Calculated properties

* clean Pd(111), ordered monolayer of the amine C10H6F17N (R-NH2 → RNH2*, R = 1H,1H,2H,2H-perfluorodecyl), 3.05 molecules per nm², 1 per cell: BEEF-vdW on rev-vdW-DF2 geometries (remark: this kind of calculation missed its lab check; r2SCAN+rVV10's magnetism here may be an artefact; such changes were mostly too negative) work function shift relative to the uncoated surface -0.88 eV
* (-111)-oriented monoclinic HfO2 after surface hydroxylation (2.3 × 10¹⁴ terminal and 2.3 × 10¹⁴ bridging OH groups/cm²), Cl atom (bonded to W, and to Hf of the surface; one of 3 alike) of intact adsorbed WCl6, coverage 0.76 per nm²: r2SCAN ΔSCF on r2SCAN+rVV10 geometries (remark: its lab check passed, but had no case like this; at best metastable, as a reacted form is lower; a bond of the surface opens) BE(Cl 2p3/2) relative to E_vac of the surface prior to adsorption (single-line experimental calibration) 203.92 eV
* the reaction NH3* → NH2* + H* on Ir(100): harmonic transition-state theory on RPBE//rev-vdW-DF2 200 °C forward rate constant, log10(k/s⁻¹) 0.7, 300 °C forward rate constant, log10(k/s⁻¹) 2.7, 400 °C forward rate constant, log10(k/s⁻¹) 4.1, log10 of the backward rate constant in site⁻¹ s⁻¹ at 300 °C and unit coverages 1.2, log10 of the reaction probability per incident gas molecule at 300 °C -5.9
* reaction Ti(HN(CH3)2)(N(CH3)2)Cp(NH)* → Ti(N(CH3)2)Cp(NH)* + HN(CH3)2* on N/Ti-terminated TiN(100): rev-vdW-DF2 TS Ti···N distance (bond cleavage) 3.27 Å, ν‡ (magnitude of the imaginary frequency, fixed slab) 54 cm-1, net atomic Bader charges summed over the adsorbate in the transition state -0.39 e, ZPE correction to E_a,fwd -0.02 eV
* fivefold-coordinated site on GaF3(01-12), ligand transfer F* + HBr → Br* + HF, which hands Br to a top Ga atom (originally bonded to 5 F), 2.01 nm² cell: RPBE//r2SCAN+rVV10 (remark: r2SCAN+rVV10 missed its lab check on barriers; a higher saddle may lie on the way; a lower path may exist; the saddle covers only a later part of the step; the saddle covers only part of the step) reverse barrier from the adsorbed products 0.96 eV
* Tm-doped m-HfO2 (P21/c), 12.5 cat% Tm, with 3.12% compensating O vacancies, stress-free, one quasi-random Hf28Tm4O62 cell: HSE06 on r2SCAN+rVV10 geometries (remark: not checked against measurements; 4f levels left out) calculated band gap (counting any defect levels) 5.25 eV
* GeS2 in the amorphous state, reaction Ge-S + NH3 → Ge-NH2 + H-S of one molecule with one Ge-S bond, at one 2.42 Å bond picked for a low product, with the attacked Ge bonded to 2 S, and the leaving S to 2 Ge at an angle of 89° to the bond: PBE0-D3(BJ) on r2SCAN+rVV10 geometries (remark: a learned potential made the glass; the search may have missed a lower form) calculated supercell band gap at Γ in the product state 3.11 eV
* atomic Rh adsorbed on Al/Rh-terminated RhAl(110) precovered with 3.0 Cl per nm², 1.01 nm² cell: r2SCAN+rVV10//rev-vdW-DF2 (remark: the same calculation in rev-vdW-DF2 missed its lab check on clean surfaces) E_form relative to bulk Rh 1.11 eV, change in adsorption energy relative to the clean surface (positive = weaker binding) 0.03 eV
* hydroxylated α-cristobalite SiO2(101) (single silanols, 4.9 OH/nm²), N atom (in C4H13N2OV; bonded to 2 C and V; one of 2 alike) of the adsorbed product of the step O-V(NMe2)3* + H2O → O-V(NMe2)2(OH)* + HNMe2 (earlier: V(NMe2)4 binds at O-H and loses NMe2 as HNMe2), coverage 0.61 per nm²: r2SCAN on r2SCAN+rVV10 geometries (remark: the product may have lower forms) N Bader charge (ground state) -1.19 e, QTAIM charge of N in the presence of the core hole, including the hole's charge -1.15 e, ΔN_Bader of the adsorbate (core-hole state minus ground state, overestimates charge transfer) 0.16
* a free-standing (101) film of 4 cation layers cut from anatase (I41/amd) TiO2, 2×1 cell, with 1 × (3 O replaced by 2 N) on each face per 39 Å² cell: r2SCAN+rVV10 (remark: not checked against measurements) relative change in interlayer spacing from the bulk value for cation layers 1 and 2 (layer 1 at the surface, mean of the two faces) -1.4 %, relative change in interlayer spacing from the bulk value for cation layers 2 and 3 (layer 1 at the surface, mean of the two faces) 0.6 %
* Ge–O bond scission in Ge(OGeH3)2(OH)-OGeH3, a molecular model of GeO2, via acidic hydrolysis with H3O⁺ in water, 3 further explicit waters, etchant at 1 mol/L, associative path: ωB97M-V/SMD//B3LYP-D4 (remark: this method missed its lab check; in ωB97M-V/SMD it lies below a neighboring minimum, so is no barrier from that side; probably too high, as the hydronium must stay beside the bond) Gibbs free energy of the second transition state (H transfer) relative to the separated reactants at 25 °C 44.7 kJ/mol
* an O vacancy near the interface of amorphous SiO2 on β-Ga2O3(-201), 1.0 Å into the β-Ga2O3 from interface 1, at a site bonded to 3 Ga: TASK (remark: one site in one model; the same calculation in HSE06 missed its lab check) Fermi-level position of the +2/0 charge-state crossover above the β-Ga2O3 VBM 1.63 eV
* solid Fe(C8H12ISi)2 (C8H12ISi has SMILES C[Si](C)(C)[c-]1ccc(I)c1), molecular crystal, space group P21/c, 4 formula units per primitive cell: rev-vdW-DF2 (remark: this method missed its lab check on differences between like compounds; this functional's sublimation energies depend on the pseudopotentials) ΔE_sub (static, no vibrations) 129.0 kJ/mol, enthalpy of sublimation at 298 K, estimated as the static sublimation energy minus 2RT 124.1 kJ/mol, energy cost of breaking up the lattice into free molecules without geometry relaxation 132.6 kJ/mol, ΔE_relax (isolated molecule, crystal geometry → optimized geometry) -3.6 kJ/mol
* transition state for O penetration into the W(110) surface, the most weakly bound atom of an adsorbed layer of 10.5 O atoms/nm² (6 per cell), with the others left on the surface, between its most stable site on the surface and that up to 2.15 Å deep: rev-vdW-DF2 (remark: rough, as the saddle is mainly a motion of other atoms; the saddle leads to a state with another adatom moved) wavenumber ν̃ of the lower of two localised O modes across the path in a static lattice 657 cm-1, vibrational wavenumber of O in the frozen host (upper of two modes normal to the path) 728 cm-1
* polar orthorhombic (Pca21) Hf0.5Zr0.5O2 with Ca on 6.25% of the cation sites and compensating vacancies on 3.12% of the O sites, clamped to the polar phase's (111) plane at 0% biaxial strain, in its own lowest orientation, one quasi-random Hf15Zr15Ca2O62 cell: DFT (PBEsol) (remark: not checked against measurements) calculated band gap (counting any defect levels) 3.55 eV
* gas-phase dissociative electron attachment e⁻ + Nb(iPr)F4 → Nb(iPr)F3 + F⁻: ωB97M-V//ωB97X-D3(BJ) (remark: not checked against measurements) thermodynamic energy threshold E_thr at 0 K 2.01 eV
* a-In–Ga–Zn–O with cation ratio In:Ga:Zn = 2:1:1, O atom (neighbours Zn at 2.07 Å (which has 4 O), In at 2.15 Å (5 O), In at 2.26 Å (5 O), In at 2.35 Å (6 O)), defect-free, quenched sample 5, 1 eV broadening, energy scale calibrated to ZnO's measured peak: r2SCAN with a full core hole (remark: such values missed their lab check; a learned potential made the glass) O K-edge onset energy (σ = 0.25 Mb) 531.32 eV, centroid energy of the O K-edge absorption spectrum between 528 and 548 eV 537.87 eV, energy position of peak 1 of 3 in the O K-edge X-ray absorption near-edge structure 533.3 eV, energy position of oxygen K-edge XANES peak 2 of 3 537.6 eV, hν at O K-edge XAS peak 3 of 3 545.8 eV
* (0001)-oriented β-Si3N4 with 6.0 NH2 and 6.0 NH surface species per nm², band of the N-H stretch of weakly hydrogen-bonded NH bonded to Ru and Si (one mode per cell) at the reacting site after the step N-H* + RuCp2 → N-Ru(C5H5)* + CpH, 1.5 nm² cell: DFT (PBEsol) (remark: not checked against measurements; the product may have lower forms) surface-normal component of the infrared intensity per cell 0.0 km/mol
* m-zirconia, Ta_Zr–C_O complex, charge -1, on the O site with 4 Zr at 2.15 to 2.27 Å, atom: Ta with 1 C at 1.98 Å and 6 O at 2.01 to 2.27 Å, part of the defect: HSE06 ΔSCF on r2SCAN geometries (remark: such values missed their lab check, which had only other elements; the frozen core may make Ta's shifts 10 to 20% too large) ΔE_B(Ta 4f) relative to Ta_Zr (q = +1) -2.03 eV
* Ge(111) surface with each topmost Ge atom bonded to one H atom, etch step (*Ge)2GeCl2 + HCl(g) → (*Ge)GeCl3 + *GeH (HCl breaking the Ge-Ge back bond; once the site has reacted with 1 HCl), 1.25 nm² cell: transition-state theory on RPBE//r2SCAN+rVV10 (remark: r2SCAN+rVV10 missed its lab check on barriers) log10 of the rate of passage through the TS in s⁻¹ per free site from the gas-phase reactant at 1 Torr and 25 °C -27.8, log10 of the rate of passage through the TS in s⁻¹ per free site from the gas-phase reactant at 1 Torr and 250 °C -14.4, log10 of the rate of passage through the TS in s⁻¹ per free site from the gas-phase reactant at 1 Torr and 600 °C -7.2
* TiI4 adsorbed on Al-terminated γ-TiAl(110) precovered with 17.5 Al per nm², 1.37 nm² cell: rev-vdW-DF2 (remark: this method missed its lab check on clean surfaces; an adsorbed state may be short-lived; it may split as it lands; it binds differently on the clean surface) change in adsorption energy relative to the clean surface (positive = weaker binding) -1.08 eV
* wurtzite Zn0.67Mg0.33O(0001) film sandwiched between N-terminated VN(111) electrodes under short-circuit conditions, 8 cation planes thick, ordered alloy with zigzag chains of the rarer cation, rock-salt VN strained to fit the film, abrupt single-domain model: spin-polarized r2SCAN+rVV10 on geometries relaxed without spin (remark: the same calculation in HSE06 missed its lab check; an electrode reconstructed) electron barrier height for polarization directed away from the interface 0.38 eV, electron barrier Φ_e at the interface with positive bound polarization charge 0.92 eV, hole barrier Φ_h at the interface with negative bound polarization charge 1.76 eV, Φ_p (P pointing toward the interface) 1.22 eV
* thermal ALD of TiSi2 on Si/Ti-terminated C54-TiSi2(131) (axes a < b < c) from Ti(N(CH3)2)2Cl2, then Si2H6, doses: 10 Pa for 2 s then 100 Pa for 10 s, with 5 s purges: a mean-field microkinetic model on r2SCAN+rVV10//rev-vdW-DF2 (worse than guessing on published processes) (remark: this model missed its lab check; growth from the precursor alone may be false; the model has no sink for the precursor's carbon, so any that stays limits growth; saturation is unsure, as dense layers rebuild the surface; no growth of TiSi2, with solid SiC favoured; that may be false, as this functional puts deposition too far uphill) net growth per cycle (GPC) of Si at 100 °C 0.00 atoms/nm², net growth per cycle (GPC) of Ti at 100 °C 0.00 atoms/nm², net growth per cycle (GPC) of Si at 200 °C 0.00 atoms/nm², net growth per cycle (GPC) of Ti at 200 °C 0.00 atoms/nm², net growth per cycle (GPC) of Si at 300 °C 0.0096 atoms/nm², net growth per cycle (GPC) of Ti at 300 °C 0.00 atoms/nm²
* amorphous In-Ga mixed oxide with a molar In-to-Ga ratio of 1:5, Ga atom (bonded to 4 O at 1.83 to 1.95 Å), defect-free, quenched sample 3: LAK on r2SCAN geometries (remark: such values missed their lab check; a learned potential made the glass; the sign means little, as η is near 1) C_Q (e²qQ/h) of ⁷¹Ga 25.9 MHz